* H2O adsorbed on Mo(110) precovered with 1.1 PhMe per nm², lateral cell area: 1.75 nm²: rev-vdW-DF2 shortest bond from adsorbate O to surface Mo 2.33 Å, O-H bond length within the adsorbate 0.98 Å